First-principles data

r2SCAN+rVV10 run on Ru(0001) (clean surface), bis(ethylcyclopentadienyl)ruthenium adsorbed on a full inhibitor layer of pinacolborane (bound by HBpin → BC6H12O2* + ½ H2; 2.5 per nm²), less one molecule per cell,, supercell area of 1.57 nm² finished: shortest distance from the molecule's H to the surface's Ru = 1.83 Å, shortest Ru(molecule)–Ru(surface) distance = 2.43 Å, precursor Ru height relative to the top of the undisturbed layer (highest heavy atom) = -3.4 Å, net Bader charge on the adsorbed molecule = -0.22 e